Calculated properties

When Si at the symmetric Σ9 (114)[1$\bar{1}$0] tilt GB in Cu (fcc) (substituting for Cu, 0.92 solute atoms per nm²) is calculated with r2SCAN (remark: a lower structure may exist), the d$_{min}$(Si-Cu) is 2.40 Å, the Bader-analysis charge state of the silicon solute (negative = electrons gained) is 0.11 e and the Δδ$_n$ (normal expansion, relative to clean GB) is 0.01 Å.